Q: What does r2SCAN meta-GGA give for Au3InSb2 in #63 (+1% uniaxial strain along [100])?
A: The longest distance from In to its first shell of neighbours is 2.887 Å and the mean transverse strain is -0.399 %.

Q: What does r2SCAN meta-GGA give for Ba2HfOS3 in #71 (-0.5% biaxial strain in the (001) plane)?
A: The calculated band gap is 2.01 eV.

Task: estimate the PET-MAD-S 1.6 (machine-learned potential) result for SrTaF7 in #11.
Answer: energy of formation -3.85 eV/atom

Q: What does DFT (PBEsol) give for Ca2Al3GaTe8 in #5 (remark: doubtful: it relaxed to a cell whose proportions differ from the given one's by over 8%)?
A: The volume is 32.0 Å³/atom.

Task: estimate the DFT (PBEsol) result for PbCoS2 in P4/nmm (spins alternating (110) planes).
Answer: density 7.423 g/cm³ and mean distance to the nearest neighbour 2.400 Å

Task: estimate the r2SCAN meta-GGA result for MgAuP in P63/mmc (at 12 GPa).
Answer: volume 16.1 Å³/atom

Q: What does PET-OMat-S (machine-learned potential) give for HfNbCrN3 in #15?
A: The energy of formation is -1.07 eV/atom.

Task: estimate the optB88-vdW result for C5H4N2O2 in #11 (at 2 GPa).
Answer: calculated smallest direct gap 2.666 eV